r2SCAN gives V5Tl (Cmmm) a volume of 14.7 Å³/atom.

PBEsol predicts that the (110) surface of Rh5Cu (P4/mmm) (3.8 Å thick) has a surface energy σ of 2.71 J m⁻².

rev-vdW-DF2 predicts that a neutral Ge self-interstitial in Sc4GeCBi (P21/m) (28-site supercell) has a mean density of states in a window of roughly ±0.4 eV centred on E_F of 0.512 states/eV per atom.

optB88-vdW gives a Si dopant on a Sb site in Hf2Sb (I4/mmm) (1 out of 16) a mean density of states in a window of roughly ±0.4 eV centred on E_F of 0.686 states/eV per atom.

r2SCAN+D3(BJ)-ATM predicts that the (101) surface of KTlSe2 (I4/mcm) (13.2 Å thick) has a CBM depth below vacuum of 3.68 eV.

r2SCAN gives a neutral O vacancy defect (next to 6 Sc) in Sc3ZrO (Cm) (30-site supercell) a mean outward NN displacement Δr around the defect of 0.072 angstrom and a maximum change in position of a host atom of 0.115 angstrom.

r2SCAN gives a (110) film of LaY4Au5 (about 10 Å thick) (remark: doubtful) a mean density of states in a window of roughly ±0.2 eV centred on E_F of 0.874 states/eV per atom.

MACE-MPA-0 (machine-learned potential) gives V4Pd3 (P6/mmm) a bulk modulus K of 169 GPa.

HSE12s+SOC predicts that Ta3TiSi4 (Cmc21) has a volume of 14.9 Å³/atom.

PBEsol gives the (001) surface of TiFeP (Pnma) (6.7 Å film) a surface energy σ of 2.98 J m⁻².

r2SCAN predicts that the (10-10) surface of Sc3Rh4Zn (R-3m) (5.1 Å film) has a surface energy σ of 1.98 J m⁻².

HSE06 gives a neutral F vacancy defect (site 3 of 3) in ScInCrF6 (C2) (27-site supercell) a calculated largest energy gap near the Fermi level of 2.185 eV, a calculated energy gap between occupied and unoccupied states of 2.185 eV, a net magnetic moment of the simulation cell (spin only) of 13 μB and a highest spin moment of any atom of 3.529 μB.

PBEsol gives ordered TaW0.5Mo0.5Co4 (P3m1) a mean density of states in a window of roughly ±0.4 eV centred on E_F of 1.487 states/eV per atom and a highest spin moment of any atom of 0.000 μB.

MEAM (force field) predicts that Mn2Fe5Co (P3m1) has a bulk modulus K of 170 GPa.

vdW-DF2 predicts that Ge substituting for P in chalcopyrite MgSiP2 (I-42d) (1 in 20) has a calculated energy gap between occupied and unoccupied states of 0.280 eV.

LDA gives the (10-10) surface of CoAg2Cu3 (P-3m1) (9.2 Å thick) (remark: doubtful) an E_vac − E_F of 4.87 eV.

r2SCAN gives the (10-11) surface of hexagonal diamond Si (P63/mmc) (4.4 Å film with H-terminated surfaces) a CBM depth below vacuum of 3.29 eV.

PBEsol gives the (010) surface of MgPb3S3Se (Cm) (6.1 Å thick) a CBM depth below vacuum of 4.15 eV.

PBEsol predicts that a Sb dopant on a P site in BaMnP2Se8 (P-3) (1 out of 6) has a net magnetic moment of the simulation cell (spin only) of 8.962 μB and a highest spin moment of any atom of 2.610 μB.

r2SCAN predicts that the (010) surface of NaMoO3F (P21/m) (7.4 Å thick) has a CBM depth below vacuum of 4.93 eV.

PBEsol gives the (110) surface of MnCu3Al4 (P4/mmm) (6.2 Å thick) a mean density of states in a window of roughly ±0.2 eV centred on E_F of 0.350 states/eV per atom, a spin polarisation in the vicinity of the Fermi level of -23.01 % and a highest spin moment of any atom of 2.854 μB.

TASK gives ordered Cd0.5Zn0.5SnAs2 (I-4) a harmonic mean of the directional hole effective masses of 0.095 m_e.

HSE06 gives Pd substituting for Pt in MgTiIrPt (I-4m2) (1 in 8) a substitution energy of 0.66 eV.

BEEF-vdW gives Nb2WS4Se2 (Cm) a mean density of states in a window of roughly ±0.2 eV centred on E_F of 0.687 states/eV per atom.